Q: What does r2SCAN+rVV10 give for Cs₂NaCmCl₆ [Fm3̄m]?
A: The formation energy is -2.47 eV per atom.

Task: estimate the r2SCAN result for intermetallic MnPd₈Pt₂ [C2/m].
Answer: formation energy -0.16 eV per atom

Task: estimate the r2SCAN+U+rVV10 result for RbCdNiCl6 [C2].
Answer: formation energy -1.21 eV per atom

Task: estimate the r2SCAN+rVV10 result for Cs5HBr4 [I4/mmm].
Answer: formation energy -1.65 eV per atom

Task: estimate the r2SCAN result for the rubidium strontium cerium oxide Rb₃Sr₂CeO₆ [C2/m].
Answer: formation energy -2.41 eV per atom

Task: estimate the r2SCAN result for B₂BeCaO₅ [P2₁/c].
Answer: formation energy -2.95 eV per atom

Task: estimate the r2SCAN result for the zirconium nitride Zr₁₅N₁₆ [P1̄].
Answer: formation energy -1.91 eV per atom

Task: estimate the r2SCAN result for the lanthanum silicide La₂Si₃ [Cmcm].
Answer: formation energy -0.75 eV per atom

Q: What does r2SCAN+rVV10 give for NpSb₂Se₆Tl₃ [C2/m]?
A: The formation energy is -0.71 eV per atom.

Task: estimate the r2SCAN result for intermetallic Ba₃SrAu₄ [Im3̄m].
Answer: formation energy -0.76 eV per atom

Q: What does r2SCAN give for Sc6IrCu2 [Immm]?
A: The formation energy is -0.39 eV per atom.

Q: What does r2SCAN give for the rubidium cerium nickel sulfide Rb₂CeNi₃S₆ [Fmmm]?
A: The formation energy is -1.18 eV per atom.

Q: What does r2SCAN give for intermetallic SrCo₄Zn₈ [I4/mmm]?
A: The formation energy is -0.08 eV per atom.

Q: What does r2SCAN give for BiCY₃ [Cmmm]?
A: The formation energy is -0.71 eV per atom.

Task: estimate the r2SCAN result for the strontium magnesium gold germanide SrMg₂AuGe [I4mm].
Answer: formation energy -0.62 eV per atom

Task: estimate the r2SCAN result for intermetallic Y₅Zn₂ [C2/c].
Answer: formation energy -0.18 eV per atom

Q: What does r2SCAN+rVV10 give for Sr2AuTe [Cmcm]?
A: The formation energy is -1.32 eV per atom.

Task: estimate the r2SCAN+rVV10 result for Cs2OsO4 [Cmcm].
Answer: formation energy -1.51 eV per atom

Task: estimate the r2SCAN result for Li₃Mg₂S₆Sb [C2/m].
Answer: formation energy -1.21 eV per atom

Q: What does r2SCAN give for Pt2Ge5 [C2/c]?
A: The formation energy is -0.18 eV per atom.

Q: What does r2SCAN give for intermetallic Au₂ZnSn₂ [P2₁/m]?
A: The formation energy is -0.07 eV per atom.

Q: What does r2SCAN+rVV10 give for the potassium lanthanum uranium sulfide KLaUS₄ [Imma]?
A: The formation energy is -1.96 eV per atom.

Q: What does r2SCAN give for La2NiIn [P4/mmm]?
A: The formation energy is -0.39 eV per atom.

Task: estimate the r2SCAN result for intermetallic Mg₈SnBi₂ [C2/m].
Answer: formation energy -0.11 eV per atom

Task: estimate the r2SCAN result for YbPt [Pnma].
Answer: formation energy -1.19 eV per atom

Task: estimate the r2SCAN+rVV10 result for the cesium strontium tin chloride Cs₃SrSn₂Cl₉ [P3̄m1].
Answer: formation energy -2.01 eV per atom

Task: estimate the r2SCAN+rVV10 result for the rubidium silver yttrium chloride Rb₂AgYCl₆ [P2₁/c].
Answer: formation energy -2.19 eV per atom

Task: estimate the r2SCAN result for intermetallic NiAl₁₂ [Im3̄].
Answer: formation energy -0.04 eV per atom

Task: estimate the r2SCAN+rVV10 result for the thallium cerium bromide Tl₃CeBr₇ [Cm].
Answer: formation energy -1.30 eV per atom

Q: What does r2SCAN+rVV10 give for HLi₃O₄Te [P2₁/m]?
A: The formation energy is -1.76 eV per atom.

Task: estimate the r2SCAN result for intermetallic Sc₄PtCu₃ [P4/mmm].
Answer: formation energy -0.55 eV per atom

Q: What does r2SCAN+U+rVV10 give for the potassium lead manganese bromide KPb₂MnBr₈ [P2/m]?
A: The formation energy is -1.09 eV per atom.